Calculated properties

[PET-OMat-S (machine-learned potential)] intermetallic Cu4Al (I4/m, no. 87): ΔHf = -0.15 eV/atom
[GGA-PBEsol] intermetallic Zr4Ir2Co (R-3m, no. 166), -1% biaxial strain in the (0001) plane: N(E) within ~0.2 eV of EF = 0.718 states/eV per atom, spin polarisation in the vicinity of the Fermi level = 20.49 %, largest atomic spin magnetic moment = 0.874 μ_B, elastic strain energy = 1.819 meV/atom, mean in-plane normal stress in the tension-positive convention = -1.489 GPa
[rMS-RPBEl] Pb2AlTaO6 (lead aluminum tantalum oxide) (P4/mmm, no. 123): mh* (harmonic average over directions) = 0.490 m_e, median optical transition energy = 6.044 eV
[r²SCAN] intermetallic MgHf2Ni4Al (P-3m1, no. 164), +1% biaxial strain in the (10-10) plane: c = 8.030 Å, density ρ = 9.095 g/cm³, avg. NN distance rNN = 2.512 Å, minimum distance from Ni to its nearest neighbors = 2.452 Å, longest Ni bond length in the first coordination shell = 2.821 Å, relative change in the (10-10) interplanar spacing = -0.958 %
[r2SCAN+rVV10] CuPbMg2O4 (Pmm2), on the lattice of CdPbMg2O4: magnetic moment per atom = 0.12 Bohr magnetons per atom
[PBEsol+DMFT] rhodium dioxide (R-3m, no. 166), on the lattice of CoO2: maximum long-time d-shell magnetic moment in the paramagnetic phase = 0.318 μ_B, maximum equal-time d-shell moment = 1.350 μ_B, quasiparticle mass enhancement = 1.304
[HSE] AuCuO2 (gold copper oxide) (R-3m, no. 166), on the lattice of YCuO2: N(E) within ~0.2 eV of EF = 0.352 states/eV per atom, average band velocity magnitude at EF = 4.214 10⁵ m/s
[HSE] copper(II) selenide (I4/m, no. 87): N(E) within ~0.2 eV of EF = 0.282 states/eV per atom
[PET-OMat-S (machine-learned potential)] HfFe5B2 (hafnium iron boride) (Immm, no. 71) (remark: without LO-TO splitting): maximum zone-center phonon frequency (no LO-TO splitting) = 548 cm^-1
[HSE06+D3] C4Cl3CoO4Pb (R3, no. 146), on the lattice of C4Cl3CoO4Ge: calculated electronic band gap = 3.46 eV
[LAK] AgZnPS2O2 (C2): volume = 18.4 Å^3/atom
[r²SCAN] wurtzite cadmium telluride (P6_3mc, no. 186), +1.6% biaxial strain in the (10-10) plane, other dimensions held: mh* (harmonic average over directions) = 0.244 m_e, elastic strain energy = 4.322 meV/atom, mean in-plane normal stress in the tension-positive convention = 1.372 GPa [expt.: unstrained CdTe (zincblende, F-43m): hole mass 0.66 m_e]
[r²SCAN] intermetallic Co2Pt4AuCu (P4mm, no. 99): N(E) within ~0.2 eV of EF = 0.742 states/eV per atom, spin polarisation in the vicinity of the Fermi level = -51.26 %, largest atomic spin magnetic moment = 2.210 μ_B
[MACE-MPA-0 (machine-learned potential)] CaCoGa6 (P4/mmm): volume = 18.4 Å^3/atom
[WC] YFe2S6 (yttrium iron sulfide) (P-31m, no. 162): calculated electronic band gap = 0.00 eV
[r²SCAN] Al6GaNAs6 (Cm, no. 8), -2.4% uniaxial strain along [100]: longest N bond length in the first coordination shell = 2.165 Å, average Poisson strain = 0.768 %
[GGA-PBEsol] PtSn3S7Te (R3m, no. 160): conduction-band effective mass = 0.83 m_e
[HSE] MnSc2TeO8 (Cmmm, no. 65), spins alternating (010) planes: calculated electronic band gap = 2.22 eV
[SOGGA] Cu2SiSe4 (I-42m, no. 121): ΔHf = -0.19 eV/atom
[RPA@r2SCAN] oxygen (I4/mmm, no. 139), at 4 GPa, started as Fmmm (remark: doubtful: the cell's symmetry or starting geometry may have kept it from a lower structure): ΔH relative to I4/mmm = 0.030 meV/atom
[r²SCAN] RuAgF6 (R-3), -2.4% uniaxial strain along [0001] (remark: doubtful): mh* (harmonic average over directions) = 1.449 m_e
[DFT-LDA] Sn3V2S6Se4 (P3m1, no. 156): magnetic moment per atom = 0.14 Bohr magnetons per atom
[HSE] BiBaSe2F (P4/nmm, no. 129): conduction-band effective mass = 0.15 m_e
[r²SCAN] intermetallic YPd5Al4 (P4/mmm, no. 123): volume = 15.5 Å^3/atom